Simulation summary

[DFT-HSE06] 4H-SiC, Au(Si), 4H polytype, charge +1, spin 1, on the hexagonal site of Si, about Cs symmetry, nucleus: C with 3 Si at 1.86 Å and 1 Au at 2.12 Å, 3.47 Å from the atom with the most spin (remark: the ground state is unsure): isotropic ¹³C hyperfine coupling constant = 18.2 MHz, anisotropic ¹³C HFC A_aniso (A∥ = A_iso + 2A_aniso) = 17.5 MHz, local spin population from Voronoi analysis = 0.390 electrons, atomic s spin population ρs (PAW sphere) = 0.012 electrons, integrated p spin density inside the atomic PAW sphere = 0.209 electrons
[DD-PBE0 on HSE06 geometries] C (space group Fd-3m), Sc(C), charge 0, spin 1/2, about Cs symmetry, nucleus: C with 4 C at 1.52 to 1.55 Å, 2.23 Å from the atom with the most spin, mean of 2 alike: isotropic ¹³C hyperfine coupling constant = 28.7 MHz, anisotropic ¹³C HFC A_aniso (A∥ = A_iso + 2A_aniso) = 3.72 MHz, local spin population from Voronoi analysis = 0.030 electrons